First-principles data

Task: estimate the harmonic transition-state theory on rev-vdW-DF2 result for the reaction Mo(PhEt)2* → Mo(PhEt)* + PhEt* on Mo(110) precovered with 4.6 H per nm² (1.75 nm² cell, PhEt: ethylbenzene) (remark: this method missed its lab check on clean surfaces' barriers; the path may rise further; any barrier to entering the layer is left out; only an estimate, as no saddle converged; may be too fast, as any rise to the separated fragments isn't counted).
Answer: log10(sr) at 300 °C, with sr the reactive sticking coefficient without blocking by the layer 0.0